[rev-vdW-DF2] In in place of one Rh atom 4.0 Å below the Rh(110) surface: height of In above the clean surface's top atoms = -3.86 Å, displacement of In from the lattice site = 0.09 Å, distance from In to the nearest Rh = 2.72 Å, Bader charge of In = 0.74 e, largest displacement of a host atom = 0.12 Å
[rev-vdW-DF2] CH2C(O)O adsorbed on Cu(111) (remark: this method missed its lab check): formation energy (against CH4(g), H2O(g) and H2(g)) = 3.09 eV
[CCSD(T)//PBE0-D3(BJ)] gas-phase reaction ZnH2 → Zn + H2 (remark: not checked against measurements): reaction enthalpy at 298 K = -8.4 kJ/mol
[RPBE//rev-vdW-DF2] *AlH3Cl → *AlH3 + *Cl on RuAl(100) (Al-terminated): activation barrier from the adsorbed reactant = 0.63 eV
[DFT (PBEsol)] Cu/Au(2 ML)/Ru(0001) (single adatom, pseudomorphic film) (remark: not checked against measurements; the added element's arrangement is assumed): hopping diffusion barrier in the easiest direction = 0.076 eV
[PBE0-D3(BJ) on r²SCAN+rVV10 geometries] amorphous TiO2, reaction Ti-O + H2O → Ti-OH + H-O of one molecule with one Ti-O bond, at one 1.88 Å bond picked for a low transition state, with the attacked Ti bonded to 5 O, and the leaving O to 3 Ti at angles of 101° and 127° to the bond (remark: a learned potential made the glass; the attacked bond doesn't fully break): calculated gap of the cell at Γ (at the transition state) = 5.00 eV, calculated gap of the cell at Γ (in the product) = 5.00 eV
[DFT (PBEsol)] hexagonal wurtzite GaN, (0001) epitaxial film, biaxial strain of -2%, spatially uniform P reversal passing through hexagonal BN-like layers (remark: the same calculation in r2SCAN+rVV10 missed its lab check; real films switch at far lower fields): intrinsic coercive field from the path's steepest slope (forward) = 52.3 MV/cm, intrinsic coercive field from the path's steepest slope (backward) = 52.4 MV/cm
[RPBE//r²SCAN+rVV10] α-cristobalite SiO2(101) with 4.9 single silanols per nm², reaction O-H* + Hf(OEt)4 → O-Hf(OEt)3* + EtOH (first ligand exchange), 1.63 nm² cell (remark: r2SCAN+rVV10 missed its lab check on barriers; no saddle was found; the barrier from the intact adsorbed state is unknown): overall barrier (largest rise from any state to a later one, desorption included) = 0.05 eV